Compound	Symmetry	Case	Method	net atomic charge of Si from Bader analysis, defect charge state +1 [e]
Al3InP4	#215	silicon atom occupying an indium lattice site (Si(In)), chemically ordered alloy	r²SCAN	2.05